Mg3ZnO4 in R-3m by MACE-MPA-0 (machine-learned potential) -> formation energy from the elements -2.48 eV per atom